W2MoReTe8 [Pm] was studied in rev-vdW-DF2, where its mean density of states in a window of roughly ±0.4 eV centred on EF equals 0.375 states/eV per atom. Within DFT (PBEsol), HfZr2TiSi8 [Amm2] is found to have a mean density of states in a window of roughly ±0.4 eV centred on EF of 0.273 states/eV per atom. Within PBE+D3(BJ), Pt4SSe3Te4 [P3m1] (+1% uniaxial strain along [0001]) is found to have a mean density of states in a window of roughly ±0.4 eV centred on EF of 0.352 states/eV per atom. Ni3B [Pnma] (at 12 GPa) was studied in DFT-LDA, where its mean density of states in a window of roughly ±0.4 eV centred on EF equals 0.778 states/eV per atom. Nb4TaVC2N4 [Cm] (+1% uniaxial strain along [100]) was studied in r2SCAN+rVV10, where its mean density of states in a window of roughly ±0.4 eV centred on EF equals 0.475 states/eV per atom. HfTi2VSe8 [Pmmm] was studied in DFT (PBE), where its mean density of states in a window of roughly ±0.4 eV centred on EF equals 0.440 states/eV per atom, its spin polarisation in the vicinity of the Fermi level equals 51.29 % and its maximum site-projected spin moment equals 1.267 μ_B. Within LAK, Hf2Zr5N7 [C2/m] (+2.4% biaxial strain in the (010) plane) is found to have a mean density of states in a window of roughly ±0.4 eV centred on EF of 0.305 states/eV per atom. NbTe2 [Pa-3] (on the lattice of ReTe2) was studied in DFT (PBEsol), where its mean density of states in a window of roughly ±0.4 eV centred on EF equals 1.172 states/eV per atom. PbSi2 [Cm] was studied in RPBE, where its mean density of states in a window of roughly ±0.4 eV centred on EF equals 0.228 states/eV per atom. CoPt3Ni4Si8 [Pm] was studied in DFT-LDA, where its mean density of states in a window of roughly ±0.4 eV centred on EF equals 0.277 states/eV per atom. Within DFT-LDA, Ti5Ge3 [P63/mcm] (+2% biaxial strain in the (0001) plane, other dimensions held) is found to have a mean density of states in a window of roughly ±0.4 eV centred on EF of 0.749 states/eV per atom. Mo3ReS8 [Pmm2] was studied in vdW-DF-C09, where its mean density of states in a window of roughly ±0.4 eV centred on EF equals 0.240 states/eV per atom. Within DFT (r2SCAN), Zr5SnN6 [C2/m] is found to have a mean density of states in a window of roughly ±0.4 eV centred on EF of 0.331 states/eV per atom. Within r2SCAN+D3(BJ), AuCu2Sn3 [Cm] (-1.5% biaxial strain in the (001) plane) is found to have a mean density of states in a window of roughly ±0.4 eV centred on EF of 0.329 states/eV per atom, a total energy per atom referenced to zero strain of 3.827 meV/atom and an average in-plane stress (σxx + σyy)/2 (tensile > 0) of -2.180 GPa. Ag2Li4BiSb [P4/nmm] (+1% uniaxial strain along [100], other dimensions held) was studied in DFT-LDA, where its mean density of states in a window of roughly ±0.4 eV centred on EF equals 0.173 states/eV per atom, its total energy per atom referenced to zero strain equals 0.540 meV/atom and its σ (uniaxial, tension positive) equals 1.097 GPa. W4SeTe7 [Pm] (+4.5% biaxial strain in the (001) plane, other dimensions held) was studied in r2SCAN+D3(BJ), where its mean density of states in a window of roughly ±0.4 eV centred on EF equals 0.299 states/eV per atom, its total energy per atom referenced to zero strain equals 56.01 meV/atom and its average in-plane stress (σxx + σyy)/2 (tensile > 0) equals 7.048 GPa. WTe2 [Pa-3] was studied in DFT-LDA, where its mean density of states in a window of roughly ±0.4 eV centred on EF equals 1.347 states/eV per atom. CoNi4Si10 [R-3m] (-1.2% biaxial strain in the (0001) plane) was studied in DFT-LDA, where its mean density of states in a window of roughly ±0.4 eV centred on EF equals 0.221 states/eV per atom, its total energy per atom referenced to zero strain equals 4.166 meV/atom and its average in-plane stress (σxx + σyy)/2 (tensile > 0) equals -4.362 GPa. Within DFT (PBE), WMo2ReS8 [Pmm2] (-1.2% uniaxial strain along [010]) is found to have a mean density of states in a window of roughly ±0.4 eV centred on EF of 0.241 states/eV per atom. Nb2S3Se [P3m1] (P3m1 order with 20% unlike pairs) was studied in PBE+D3(BJ) (remark: doubtful), where its mean density of states in a window of roughly ±0.4 eV centred on EF equals 0.682 states/eV per atom. Within DFT (r2SCAN), Na8InHg3Pb4 [P-6m2] is found to have a mean density of states in a window of roughly ±0.4 eV centred on EF of 0.262 states/eV per atom. Ag3Co3Sn2 [R3m] (spins alternating (10-10) planes) was studied in DFT (PBEsol), where its mean density of states in a window of roughly ±0.4 eV centred on EF equals 0.924 states/eV per atom and its maximum site-projected spin moment equals 1.397 μ_B. B1 ZrN was studied in DFT (r2SCAN), where its mean density of states in a window of roughly ±0.4 eV centred on EF equals 0.306 states/eV per atom. MnFe5Ni6 [P4/mmm] was studied in DFT-LDA, where its mean density of states in a window of roughly ±0.4 eV centred on EF equals 1.119 states/eV per atom, its spin polarisation in the vicinity of the Fermi level equals -4.35 % and its maximum site-projected spin moment equals 2.404 μ_B.